{"formula": "the reaction MoO2(NH2)* → MoO2(NH)* + H* on Mo/N-terminated β-Mo2N(001)", "xc": "r²SCAN+rVV10//rev-vdW-DF2", "remark": "this method puts whole depositions too far uphill", "reaction energy at infinite separation of the adsorbed species [eV]": 0.13}
{"formula": "methylated amorphous SiO2 (a model of SiOCH), with 2.8 Si-CH3 and 1.4 OH per nm²", "case": "reaction O-H* + Si2Cl6 → O-SiCl3* + SiHCl3, 1.45 nm² cell", "xc": "ωB97M-V//r²SCAN+rVV10", "remark": "not checked against measurements; one patch of a glass that a learned potential made; the slab may have a lower form", "reaction energy from the separated reactants to the adsorbed products [eV]": -2.17, "ΔEr for non-interacting reactants going to non-interacting products [eV]": -1.56, "ΔE_des (gaseous product) [eV]": 0.61}
{"formula": "hfac* + HCOOH* → Hhfac* + HCOO* on Ir(211)", "case": "Hhfac: hexafluoroacetylacetone (enol), hfac: hexafluoroacetylacetonate", "xc": "RPBE//rev-vdW-DF2", "remark": "not checked against measurements", "reaction energy at infinite separation of the adsorbed species [eV]": -0.58}
{"formula": "the reaction SiF* + H* → HF* + Si* on Si/Ti-terminated Ti5Si3(0001)", "xc": "r²SCAN+rVV10//rev-vdW-DF2", "remark": "not checked against measurements; run without spin, with rev-vdW-DF2's change with spin added; the program warned about an electronic state", "reaction energy at infinite separation of the adsorbed species [eV]": 2.27}
{"formula": "scission of surface-bound CH2CNCH2 into surface-bound CH2N and CH2C on the Al termination of θ-CuAl2(001)", "xc": "r²SCAN+rVV10//rev-vdW-DF2", "remark": "not checked against measurements; the surface itself rearranges", "reaction energy at infinite separation of the adsorbed species [eV]": -0.02}
{"formula": "the reaction Al(N(CH3)2)3* + IrF6* → Al(N(CH3)2)3F* + IrF5* on Al/Ir-terminated IrAl(110)", "xc": "RPBE//rev-vdW-DF2", "remark": "this method puts whole depositions too far uphill; the surface itself rearranges", "reaction energy at infinite separation of the adsorbed species [eV]": -2.24}
{"formula": "*Mo(CH3)F5 + *H → *MoF5 + *CH4 on Mo(321)", "xc": "r²SCAN+rVV10//rev-vdW-DF2", "remark": "this method puts whole depositions too far uphill", "reaction energy at infinite separation of the adsorbed species [eV]": -0.65}
{"formula": "CH3CH(CH3)NCHCHNC(CH3)CH3(a) → CH3CH(CH3)NCHCHNC(CH2)CH3(a) + H(a) on NiAl(110)-Al/Ni", "xc": "optB88-vdW//rev-vdW-DF2", "remark": "not checked against measurements", "reaction energy at infinite separation of the adsorbed species [eV]": 0.34}
{"formula": "amorphous TiO2 surface with an OH density of 4.1 nm⁻²", "case": "reaction HfCp(NMe2)3 → Hf(C5H5)(NMe2)2* + NMe2* (HfCp(NMe2)3 = (cyclopentadienyl)tris(dimethylamido)hafnium), 1.46 nm² surface unit cell", "xc": "HSE06-D3(BJ)//r²SCAN+rVV10", "remark": "not checked against measurements; one patch of a glass that a learned potential made", "reaction energy from the separated reactants to the adsorbed products [eV]": -2.25}
{"formula": "dissociation of adsorbed BH3 into adsorbed BH2 and H on B-precovered Rh(111) (23.8 B atoms per nm²)", "case": "1.01 nm² surface supercell", "xc": "RPBE//rev-vdW-DF2", "remark": "not checked against measurements; the surface itself rearranges; the layer rearranges into a lower form than its reference; an adsorbed state may be short-lived; the layer has a lower arrangement that the search missed", "reaction energy at infinite separation of the adsorbed species [eV]": 0.04}
{"formula": "the reaction CH2CNH* → CH2CN* + H* on Cu(111)", "xc": "rev-vdW-DF2", "remark": "not checked against measurements", "reaction energy at infinite separation of the adsorbed species [eV]": -0.04}
{"formula": "amorphous Ta2O5 surface with an OH density of 4.7 nm⁻²", "case": "reaction [C4H12NSi]* + Ru(tmm)(CO)3 → [C4H12NSi]Ru(tmm)(CO)2* + CO (Ru(tmm)(CO)3 = tricarbonyl(trimethylenemethane)ruthenium) at a full inhibitor layer of bis(dimethylamino)dimethylsilane (bound by SiMe2(NMe2)2 + H* → SiC4H12N* + C2H7N; 3.1 per nm²), 1.27 nm² surface unit cell", "xc": "rev-vdW-DF2//r²SCAN+rVV10", "remark": "not checked against measurements; one patch of a glass that a learned potential made; the slab has a lower form", "reaction energy from the separated reactants to the adsorbed products [eV]": 1.01, "ΔEr for non-interacting reactants going to non-interacting products [eV]": 1.19}
{"formula": "the reaction CH2CHCCH2* → CH2CCHCH* + H* on Ru(10-15)", "xc": "RPBE//rev-vdW-DF2", "remark": "not checked against measurements", "reaction energy at infinite separation of the adsorbed species [eV]": -0.17}
{"formula": "amorphous MoO3 with 4.1 OH/nm² (model of the native oxide on Mo)", "case": "reaction Hf(NMe2)4 → Hf(NMe2)3* + NMe2* (Hf(NMe2)4 = tetrakis(dimethylamido)hafnium) at a full inhibitor layer of acetic acid (bound by AcOH + OH* → C2H3O2* + H2O; 4.1 per nm²), 1.46 nm² surface unit cell", "xc": "optB88-vdW//r²SCAN+rVV10", "remark": "not checked against measurements; a structure isn't fully relaxed; one patch of a glass that a learned potential made; other bonds change too; the reference layer relaxed to a lower form", "reaction energy from the separated reactants to the adsorbed products [eV]": -1.41}
{"formula": "hydroxylated alpha-Al2O3 (0001) surface with 15.3 bridging OH groups per square nanometre", "case": "reaction O-H* + Zr(NEtMe)4 → O-Zr(NEtMe)3* + HNEtMe (first ligand exchange), surface cell area 1.37 nm²", "xc": "rev-vdW-DF2//r²SCAN+rVV10", "remark": "not checked against measurements; other bonds change too", "energy change on going from the separated reactants to the separated products [eV]": -1.57}
{"formula": "the reaction NH* + O* → OH* + N* on Si-terminated CoSi2(111) precovered with 5.4 SiCl per nm²", "case": "1.12 nm² cell", "xc": "RPBE//rev-vdW-DF2", "remark": "not checked against measurements; the products may have a lower form, or attract", "reaction energy at infinite separation of the adsorbed species [eV]": 0.54}
{"formula": "amorphous HfO2 surface with an OH density of 6.7 nm⁻²", "case": "reaction O-H* + MoO2Cl2 → O-MoO2Cl* + HCl at a full inhibitor layer of (dimethylamino)trimethylsilane (bound by SiMe3(NMe2) + H* → SiC3H9* + C2H7N; 2.5 per nm²), 1.19 nm² surface unit cell", "xc": "rev-vdW-DF2//r²SCAN+rVV10", "remark": "not checked against measurements; one patch of a glass that a learned potential made", "ΔEr for non-interacting reactants going to non-interacting products [eV]": -0.16}
{"formula": "otherwise hydrogen-terminated 4H-SiC(000-1) surface with steps one bilayer high", "case": "reaction NH2* → NH* + H* (decomposition of an adsorbed fragment; the group's H moves to a surface Si atom that is two bonds from its site) at two neighbouring atoms of a step's edge (Si-NH2 and bare Si), surface cell area 2.62 nm²", "xc": "RPBE//r²SCAN+rVV10", "remark": "not checked against measurements", "ΔE_rxn [eV]": 0.97}
{"formula": "SiCl3N(CH3)2* → N(CH3)2* + SiCl3* reaction on silicon-terminated MnP-type RhSi(011) (axes b < a < c)", "xc": "r²SCAN+rVV10//rev-vdW-DF2", "remark": "not checked against measurements", "reaction energy at infinite separation of the adsorbed species [eV]": -0.67}
{"formula": "H2O* + Cl* → HCl* + OH* step on the (110) surface of RhAl with mixed Al/Rh termination", "xc": "RPBE//rev-vdW-DF2", "remark": "not checked against measurements", "reaction energy at infinite separation of the adsorbed species [eV]": 0.80}
{"formula": "amorphous organosilicate dielectric (SiCOH) averaging 0.33 methyl groups per silicon atom (simulated as Si30C10O55H30)", "case": "reaction Si-CH3 + H2O → Si-OH + CH4 of one molecule with one Si-CH3 bond, attack at the Si of one SiO3C1 unit, 1.83 Å bond taken as typical, leaving C attached to 3 H and 1 Si at 110°, 111° and 111° to this bond", "xc": "PBE0-D3(BJ) on r²SCAN+rVV10 geometries", "remark": "the same calculation in r2SCAN+rVV10 missed its lab check on reaction energies; the glass is a bond-switching model", "ΔEr (free gas + empty glass → reacted glass + free gaseous byproduct, < 0 if favorable) [eV]": -1.04}
{"formula": "dissociation of Al(N(CH3)2)F2* into Al(N(CH3)2)F* and F* on Al-terminated RuAl(100)", "xc": "optB88-vdW//rev-vdW-DF2", "remark": "this method puts whole depositions too far uphill", "reaction energy at infinite separation of the adsorbed species [eV]": 0.68}
{"formula": "Si0.5Ge0.5(100)-(2×1), with one H on each dimer atom", "case": "reaction Ge-H* + AsH3 → Ge-AsH2* + H2, 1.22 nm² cell", "xc": "rev-vdW-DF2//r²SCAN+rVV10", "remark": "not checked against measurements; one random arrangement of the alloy", "reaction energy from the separated reactants to the adsorbed products [eV]": -0.59, "ΔEr for non-interacting reactants going to non-interacting products [eV]": -0.55, "ΔE_des (gaseous product) [eV]": 0.04}
{"formula": "amorphous Si3N4 with surface densities of 4.3 NH2 and 4.3 NH per nm²", "case": "reaction toluidine → C7H8N* + H* (by N-H scission, opening one of the surface's Si-N bonds; toluidine = p-toluidine), 1.16 nm² surface unit cell", "xc": "rev-vdW-DF2//r²SCAN+rVV10", "remark": "not checked against measurements; its edge-sharing tetrahedra may be unusually reactive; one patch of a glass that a learned potential made; the slab has a lower form", "reaction energy from the separated reactants to the adsorbed products [eV]": -1.11}
{"formula": "reaction iPr-dad* → CH3CH(CH3)NCHCNCH(CH3)CH3* + H* on Si-terminated NiSi2(111)", "case": "iPr-dad: 1,4-diisopropyl-1,4-diazabutadiene", "xc": "r²SCAN+rVV10//rev-vdW-DF2", "remark": "not checked against measurements", "reaction energy at infinite separation of the adsorbed species [eV]": 0.42}
{"formula": "amorphous WO3, OH coverage 4.1 nm⁻² (native WOx model)", "case": "reaction O-H* + MoCl5 → O-MoCl4* + HCl at a full inhibitor layer of (dimethylamino)trimethylsilane (bound by SiMe3(NMe2) + H* → SiC3H9* + C2H7N; 2.7 per nm²), less one molecule per cell,, 1.46 nm² surface unit cell", "xc": "r²SCAN+rVV10", "remark": "not checked against measurements; a product has no bond to the surface, and might desorb; a surface atom is drawn up, over an unknown barrier; may be too low, as electrons probably enter the slab's coarsely sampled conduction band; one patch of a glass that a learned potential made", "reaction energy from the separated reactants to the adsorbed products [eV]": -0.37, "ΔEr for non-interacting reactants going to non-interacting products [eV]": 0.02}
{"formula": "hydrogenated amorphous silicon nitride (a-SiN:H, 20 at.% H, Si44N62H26 supercell)", "case": "reaction Si-N + HF → Si-F + H-N of one molecule with one Si-N bond, attack on the Si of one SiN4 unit, at a 1.86 Å bond selected for a low-lying product, leaving N shared by 3 Si at 120° and 128° to that bond", "xc": "PBE0-D3(BJ) on r²SCAN+rVV10 geometries", "remark": "the same calculation in r2SCAN+rVV10 missed its lab check on reaction energies; the glass is a bond-switching model", "reaction energy ΔE referenced to the isolated molecule and the bare glass, negative if favorable [eV]": -1.96}
{"formula": "reaction iPr-dad* → 2 CH3CH(CH3)NCH* on Ni(111)", "case": "iPr-dad: 1,4-diisopropyl-1,4-diazabutadiene", "xc": "optB88-vdW//rev-vdW-DF2", "remark": "not checked against measurements", "reaction energy at infinite separation of the adsorbed species [eV]": -0.09}
{"formula": "dissociation of adsorbed SiHCl2 into SiHCl* and Cl* on Si-terminated Mo5Si3(110)", "xc": "optB88-vdW//rev-vdW-DF2", "remark": "not checked against measurements", "reaction energy at infinite separation of the adsorbed species [eV]": -0.24}
{"formula": "surface reaction TiCl4* + AlI2* → AlClI2* + TiCl3* on the Al-terminated γ-TiAl(110) surface", "xc": "optB88-vdW//rev-vdW-DF2", "remark": "this method puts whole depositions too far uphill", "reaction energy at infinite separation of the adsorbed species [eV]": 0.38}
{"formula": "dissociation of adsorbed SiCl3I into SiCl2I* and Cl* on Si-terminated TaSi2(10-12)", "xc": "rev-vdW-DF2", "remark": "not checked against measurements", "reaction energy at infinite separation of the adsorbed species [eV]": -1.34}
{"formula": "bare Co(0001)", "case": "reaction MoO2Cl2 → MoO2Cl* + Cl* at a full inhibitor layer of ethanol (bound by EtOH → C2H5O* + ½ H2; 5.4 per nm²), less one molecule per cell,, 1.47 nm² cell", "xc": "r²SCAN+rVV10", "remark": "not checked against measurements; the reference layer relaxed to a lower form", "reaction energy from the separated reactants to the adsorbed products [eV]": -2.27}